Simulation summary

InS(010) with a Na2O(111) overlayer by r2SCAN+rVV10 -> work of separation 0.36 J/m², shortest distance across 2.94 Å, interface dipole -1.99 eV
MgB2(0001) on top of In6WO12(0001) by r2SCAN+rVV10 with HSE06 band edges (remark: this method failed a lab check: a barrier's change between two metals on one substrate) -> electron barrier 0.12 eV, hole barrier 3.60 eV
GaN–a-BeO interface by dielectric-dependent PBE0 (remark: a learned potential made the glass) -> theoretical insulator gap 8.335 eV
Ag2BaGeS4(100) with a ZrTe2(0001) overlayer by r2SCAN+rVV10 (remark: this method failed a lab check: work of separation) -> work of separation 0.26 J/m²
Pmc21 AlInN2(010) [wurtzite (10-10)] on R-3c Ga2O3(01-12) by r2SCAN+rVV10 -> work of separation 1.48 J/m², shortest distance across 1.96 Å, interface dipole -0.40 eV
Sc/Si(110) by r2SCAN meta-GGA -> interface energy -2.18 J/m²
ZrNi/3C-SiC(001) by r2SCAN with HSE06 band edges (remark: this method failed its lab check) -> electron barrier 0.43 eV, hole barrier 1.79 eV
film of crystalline Au3Ta on a-HfO2, with 4.5 O/nm² at the interface by r2SCAN meta-GGA (remark: a learned potential made the glass) -> work function of the parted electrode 5.759 eV, unrelaxed work of separation 3.478 J/m²
Ru(11-20)/1L-HfS2 junction by r2SCAN+rVV10 (remark: the sheet didn't stay whole) -> unrelaxed work of separation 2.811 J/m², spacing 1.344 Å, work function of the contact 4.446 eV, change of vacuum level on adding the sheet 0.716 eV
Ba4Sb2O(001) with a MgCu2(100) overlayer by r2SCAN+rVV10 -> shortest distance across 2.74 Å, interface dipole 1.85 eV
Lu/BP(110) by r2SCAN meta-GGA -> interface energy -1.80 J/m²
Im-3m V(100) on Pm-3m TbMg(100) by r2SCAN+rVV10 -> work of separation 2.68 J/m², shortest distance across 2.72 Å, contact potential 0.88 eV
Ge0.40625Si0.59375/Ge0.53125Si0.46875 interface, coherently strained to (001)-oriented Si0.78125Ge0.21875 by HSE06 with spin–orbit coupling -> electron barrier from the first layer into the second 0.051 eV, hole barrier from the first layer into the second -0.124 eV, theoretical first layer's gap 0.939 eV, theoretical second layer's gap 0.866 eV
oxygen interstitial at the NiSi0.5Ge0.5(010)/Si0.5Ge0.5(001) interface, 0.81×10¹⁴ per cm² by r2SCAN meta-GGA (remark: another sort of site lies lower; the Fermi level reaches a band edge; an idealized interface; this method failed its lab check) -> shift of the electron barrier (doped less clean) 0.01 eV
WN on diamond(110) by r2SCAN with HSE06 band edges (remark: this method failed its lab check) -> electron barrier 4.23 eV, hole barrier 1.06 eV
TiS2/1L-MoSi2N4 junction by r2SCAN+rVV10 with HSE06 band edges (remark: this method failed a lab check: a barrier's change between two contacts, against spectra) -> electron barrier 1.938 eV, hole barrier 0.439 eV
Ta2GaC(0001) with a Nb3Ge(100) overlayer by r2SCAN+rVV10 -> work of separation 4.81 J/m², shortest distance across 2.74 Å, contact potential -0.98 eV
Pd(111)/1L-MoSSe (Se side down) junction by r2SCAN+rVV10 with HSE06 band edges (remark: this method failed a lab check: a barrier's change between two contacts, against spectra) -> electron barrier 1.142 eV, hole barrier 0.806 eV
1L-MoS2–a-Hf0.7B0.3O1.85 interface by r2SCAN meta-GGA (remark: a learned potential made the glass; this method failed its lab check) -> insulator density 7.058 g/cm³, insulator's optical permittivity 3.530
Cd(0001)–Fe2P-type Pd2Si(11−21) interface by r2SCAN+rVV10 -> work of separation 1.77 J/m², work of adhesion (at most twice the metal's surface energy) 0.92 J/m², contact angle 0 degrees, spacing 2.14 Å
IrSi/Si(111), with Al segregated at the interface by r2SCAN with HSE06 band edges (remark: this method failed its lab check) -> electron barrier 0.69 eV, hole barrier 0.43 eV
Fm-3m SrTe(100) on P63/mmc MoS2(0001) by r2SCAN+rVV10 -> work of separation 0.34 J/m², shortest distance across 3.40 Å, interface dipole -0.23 eV
Mg2PN3(100) with a GeS(100) overlayer by r2SCAN+rVV10 -> work of separation 0.91 J/m², shortest distance across 2.00 Å, interface dipole 1.64 eV
MgRh/GaN(0001) by r2SCAN meta-GGA -> interface energy 1.48 J/m²
KLaTe2(0001) with a LaCu2(10-11) overlayer by r2SCAN+rVV10 (remark: this method failed a lab check: work of separation) -> work of separation 0.32 J/m²
Si3Ge–a-Hf0.8Ge0.2O2 interface by r2SCAN meta-GGA (remark: a learned potential made the glass; this method failed its lab check) -> insulator density 7.899 g/cm³, insulator's optical permittivity 3.864
Bi2GeO5(100) with an AlGaAs2(112) [zincblende (110)] overlayer by r2SCAN+rVV10 -> work of separation 1.50 J/m², shortest distance across 1.83 Å, interface dipole 0.03 eV
4H-SiC–a-Ga0.9Sc0.1O1.5 interface by dielectric-dependent PBE0 (remark: a learned potential made the glass) -> theoretical insulator gap 4.867 eV
BaTi0.75Hf0.25O3/BaSnO3 interface, coherently strained to (001)-oriented BaSnO3 by a dielectric-dependent hybrid with spin–orbit coupling -> hole barrier from the first layer into the second 0.665 eV, theoretical first layer's gap 3.290 eV, theoretical second layer's gap 3.031 eV
TiAlN2(001) [rock salt (100)] on top of CdSnP2(100) by r2SCAN+rVV10 with HSE06 band edges (remark: this method failed a lab check: a barrier's change between two metals on one substrate) -> electron barrier 0.58 eV, hole barrier 0.62 eV
P4/mmm NbRu(101) on P42/mnm MgSb2O6(100) by r2SCAN+rVV10 with HSE06 band edges (remark: this method failed a lab check: a barrier's change between two metals on one substrate) -> electron barrier -0.23 eV, hole barrier 3.51 eV
I-42d ZnGeAs2(110) on P-4m2 InGaP2(100) [zincblende (110)] by r2SCAN+rVV10 with HSE06 band edges (remark: not checked against measurements) -> valence offset (film less substrate) 0.48 eV, conduction offset (film less substrate) -0.28 eV